Simulation summary

* Mn4Ta2O9 in P-3c1: r²SCAN+U magnetic moment per atom 0.00 Bohr magnetons per atom
* Ir₂Si₃Te₃ in R3̄, light: 520, lifetime: 1, gap: HSE06, bands: semilocal: a photovoltaic cell's simulation (drift-diffusion, with HSE06's gap and AMSET on r²SCAN's bands) power conversion efficiency under 520 nm laser illumination 34.5 %, open-circuit voltage under 520 nm laser illumination 1.00 V, zero-bias spectral responsivity (SR) at a laser wavelength of 520 nm 416 mA/W, fill factor under 520 nm laser illumination 83 %
* WRuIr₂ in Cmcm: r²SCAN ρ 19.47 g/cm³, ΔE vs. competing phases -23 meV atom⁻¹, cohesive energy 7.49 eV per atom, Fermi-level density of states 0.39 per eV per atom
* Y₂Mn₂O₃S₂ in I4̄m2: r²SCAN K0 88 GPa
* CuNbO₂(CO₃) in Pccn: r²SCAN+rVV10 magnetic moment per atom 0.00 Bohr magnetons per atom
* Ti₄MnC₅ in I4/m: r²SCAN shear modulus 185 GPa, modulus of elasticity in tension 447 GPa
* TiOs₃O₈ in Immm: r²SCAN ρ 9.67 g/cm³, cohesive energy 5.89 eV per atom, Fermi-level density of states 0.441 per eV per atom
* Y₂Sc₃Ni₃ in P3̄m1: r²SCAN formation energy from the elements -0.23 eV per atom